Within PBE, Ga2NSb (P-4m2) (remark: doubtful: the cell is unstable against strain in DFT) is found to have a second-order elastic constant C11 of 3.23 GPa, a second-order elastic constant C12 of 143.6 GPa, a second-order elastic constant C13 of 73.24 GPa, a second-order elastic constant C33 of 73.72 GPa and a second-order elastic constant C44 of 23.60 GPa.
Within SevenNet-0 (machine-learned potential), BaZrTe3 (P63/mmc) is found to have a second-order elastic constant C11 of 54.95 GPa, a second-order elastic constant C12 of 41.41 GPa, a second-order elastic constant C13 of 27.47 GPa, a second-order elastic constant C33 of 42.04 GPa and a second-order elastic constant C44 of -6.08 GPa.
K2CdSiSe4 (I-4) was studied in PET-OMAD-S (machine-learned potential), where its second-order elastic constant C11 equals 52.04 GPa, its second-order elastic constant C12 equals 20.42 GPa, its second-order elastic constant C13 equals 17.81 GPa, its second-order elastic constant C33 equals 21.00 GPa and its second-order elastic constant C44 equals 9.07 GPa.
Within PET-OMat-S (machine-learned potential), AgCrSe2 (R-3m) is found to have a second-order elastic constant C11 of 97.37 GPa, a second-order elastic constant C12 of 45.45 GPa, a second-order elastic constant C13 of 49.13 GPa, a second-order elastic constant C33 of 83.60 GPa and a second-order elastic constant C44 of -6.27 GPa.
Within PET-OMAD-S (machine-learned potential), GeSn4C5 (R3m) is found to have a second-order elastic constant C11 of 131.9 GPa, a second-order elastic constant C12 of 107.8 GPa, a second-order elastic constant C13 of 25.71 GPa, a second-order elastic constant C33 of 142.2 GPa and a second-order elastic constant C44 of -43.27 GPa.
Within SevenNet-0+D3(BJ) (machine-learned potential), BaFI (F-43m) (at 4 GPa) is found to have a second-order elastic constant C11 of 62.00 GPa, a second-order elastic constant C12 of 40.03 GPa and a second-order elastic constant C44 of -102.9 GPa.
ZnSnO2 (P4mm) was studied in PBE+D3(BJ) (remark: doubtful: the cell is unstable against strain in DFT), where its second-order elastic constant C11 equals 90.60 GPa, its second-order elastic constant C12 equals 83.83 GPa, its second-order elastic constant C13 equals 9.67 GPa, its second-order elastic constant C33 equals 20.55 GPa and its second-order elastic constant C44 equals -5.16 GPa.
Within PBE, WRh (Pm-3m) (remark: doubtful: the cell is unstable against strain in DFT) is found to have a second-order elastic constant C11 of 24.71 GPa, a second-order elastic constant C12 of 394.5 GPa and a second-order elastic constant C44 of 73.13 GPa.
Within MACE-MPA-0 (machine-learned potential), Ni3AuAg2 (P-3m1) is found to have a second-order elastic constant C11 of 216.5 GPa, a second-order elastic constant C12 of 98.80 GPa, a second-order elastic constant C13 of 65.13 GPa, a second-order elastic constant C33 of 251.3 GPa and a second-order elastic constant C44 of 26.48 GPa.
TiGe (F-43m) was studied in PBE (remark: doubtful: the cell is unstable against strain in DFT), where its second-order elastic constant C11 equals 51.92 GPa, its second-order elastic constant C12 equals 64.92 GPa and its second-order elastic constant C44 equals -11.59 GPa.
Within LDA, NbC (Fm-3m) (at the lattice parameters of HfC) (remark: doubtful) is found to have a second-order elastic constant C11 of 474.9 GPa, a VRH Poisson's ratio of 0.180 and a longitudinal wave velocity of the polycrystalline aggregate of 7.840 km s⁻¹. Experimentally, unstrained NbC (fcc, Fm-3m) has a Poisson's ratio of 0.21. Experimentally, unstrained NbC (rock salt, Fm-3m) has a C11 of 620 GPa (single crystal).
Within PET-OMAD-S (machine-learned potential), LiMgO2 (P4/mmm) (pressurized to 10 GPa) is found to have a second-order elastic constant C11 of 392.9 GPa, a second-order elastic constant C12 of 123.9 GPa, a second-order elastic constant C13 of 35.05 GPa, a second-order elastic constant C33 of 124.6 GPa and a second-order elastic constant C44 of -45.22 GPa.
SnPb (Fm-3m) (at the lattice parameters of SnSb) was studied in PET-OMat-S (machine-learned potential), where its second-order elastic constant C11 equals 130.1 GPa, its second-order elastic constant C12 equals 22.50 GPa and its second-order elastic constant C44 equals -0.21 GPa.
Within MACE-MPA-0 (machine-learned potential), Cu2AuAl (Fm-3m) (remark: doubtful: the cell is unstable against strain in DFT) is found to have a second-order elastic constant C11 of 121.5 GPa, a second-order elastic constant C12 of 144.4 GPa and a second-order elastic constant C44 of 60.26 GPa.
Within MACE-MPA-0 (machine-learned potential), SrNb3S6 (R3m) is found to have a second-order elastic constant C11 of 160.5 GPa, a second-order elastic constant C12 of 68.16 GPa, a second-order elastic constant C13 of 33.88 GPa, a second-order elastic constant C33 of 162.8 GPa and a second-order elastic constant C44 of -12.78 GPa.
AuScGa2 (Fm-3m) was studied in PBE (remark: doubtful: the cell is unstable against strain in DFT), where its second-order elastic constant C11 equals 115.0 GPa, its second-order elastic constant C12 equals 69.94 GPa and its second-order elastic constant C44 equals -6.43 GPa.